Computed values

rSCAN gives PdSnF₆ in R3̄ ((0001) plane strained biaxially by +1.5%) a computed Eg of 0.00 eV.
SevenNet-0 (machine-learned potential) gives HfPtCu₂ in P4/mmm an average volume per atom of 15.6 Å^3/atom.
SG4 predicts that La₃O₄At in P4/mmm (remark: without LO-TO splitting) has an ω_max(Γ) of 504 cm^-1.
vdW-DF2 predicts that La₂ZnO₄ in I4/mmm has a computed lowest direct band-gap energy E_dir of 1.551 eV.
PBEsol gives CsRb₂ReO₄ in I4̄ a lowest optical phonon frequency at Γ (imaginary shown as negative) of 50.51 cm^-1, an average high-frequency dielectric constant of 3.325, a n∞ (orientational average) of 1.824 and a birefringence Δn (ne − no) of -0.038.
TPSSh gives CsAgH2I4 in I422 (on the lattice of CsKH2I4) a computed Eg of 1.72 eV.
HSE06 gives Ag₃CuAl₆ in P3̄m1 a computed Eg of 0.00 eV.
HISS gives W2TiSiC4 in P3m1 (-1% biaxial strain in the (0001) plane) a mean density of states in a window of roughly ±0.2 eV centred on EF of 0.321 states/eV per atom, an E_strain of 3.019 meV/atom and a mean in-plane stress (negative in compression) of -3.998 GPa.
PBEsol gives Ti₃NbRu₄ in Pmmm a mean density of states in a window of roughly ±0.2 eV centred on EF of 0.468 states/eV per atom, an arithmetic mean of the Voigt and Reuss shear moduli of 108.3 GPa, an isotropic Young's modulus in the Voigt–Reuss–Hill (VRH) scheme of 282.4 GPa, a Poisson's ratio from the Hill-averaged bulk and shear moduli of 0.304, a polycrystalline longitudinal sound velocity of 6.471 km/s and a polycrystalline shear wave velocity of 3.433 km/s.
PET-MAD-S 1.6 (machine-learned potential) predicts that InBSb₂ in P4̄m2 (remark: without LO-TO splitting) has an ω_max(Γ) of 511 cm^-1.
SevenNet-0+D3(BJ) (machine-learned potential) gives Be₂Zn₃Se₄Te in R3m ((112̄0) plane strained biaxially by -3%) (remark: without LO-TO splitting) an ω_max(Γ) of 539 cm^-1.
HSE06 gives Hg₃CdSeTe₃ in Pmm2 an enthalpy of formation of -0.35 eV/atom.